| Formula | Symmetry | Method | Remark | Mixing enthalpy with respect to P4̄3m MnCu₃Te₄ and P4̄3m MnFe₃Te₄ [meV atom⁻¹] |
|---|---|---|---|---|
| MnFe₂CuTe₄ | P4̄2m, No. 111 | AM05 | not the ground state; doubtful: it includes the strain energy of another functional's geometry | -4.886 |